CaPd₂Ga₃ in P6/mmm, No. 191 | r²SCAN | hyperbolic bandwidth: 0.00 eV | mean imaginary dielectric constant ε₂ due to interband transitions at wavelengths of 800 to 2500 nm: 32
Nb₆Mo₅Ga in Immm, No. 71 | r²SCAN | hyperbolic bandwidth: 0.00 eV | mean imaginary dielectric constant ε₂ due to interband transitions at wavelengths of 800 to 2500 nm: 61
Sr₂Au₃In₄Bi in P-4m2, No. 115 | r²SCAN | hyperbolic bandwidth: 0.00 eV | mean imaginary dielectric constant ε₂ due to interband transitions at wavelengths of 800 to 2500 nm: 45
Zr₁₀IrSb₅ in I422, No. 97 | r²SCAN | hyperbolic bandwidth: 0.00 eV | mean imaginary dielectric constant ε₂ due to interband transitions at wavelengths of 800 to 2500 nm: 43